formula & space group & case & functional & mean U_LR (r2SCAN) [eV] & r2SCAN linear-response inter-site V averaged over the ligands [eV] \\
\hline
cubic calcium copper tin oxide CaCu$_{3}$Sn$_{4}$O$_{12}$ & Im$\bar{3}$ & element: Cu & r²SCAN+U+V & 7.14 & 1.14 \\